orthorhombic Nb3C2 (space group #70); r2SCAN+rVV10, from the Fermi surface; average plasma frequency ω_p 2.75 eV